With r²SCAN, we obtain for the (103) face of LaRu₂Si₂ (I4/mmm, tetragonal) (terminated by Ru over Si) a tensile surface stress τ averaged over in-plane directions of 1.0 N/m. With r²SCAN, we obtain for the (110) surface of TeO2 (Ima2) (ending in O over Te) a tensile surface stress τ averaged over in-plane directions of 0.9 N/m.